First-principles data

Crystal & Space group & Method & VRH shear modulus G [GPa] & Polycrystalline Young's modulus (Hill) [GPa] & C11 [GPa] & C12 [GPa] & C13 [GPa] & C33 [GPa] \\
\hline
MgCd3S2Se2 & R3m & PET-OMAD-S (machine-learned potential) & 15.38 & 42.14 & 79.93 & 44.29 & 38.34 & 83.72 \\
LaFe2C2 & I4/mmm & MACE-MPA-0 (machine-learned potential) & 56.52 & 150.0 & 277.0 & 53.01 & 112.0 & 195.0 \\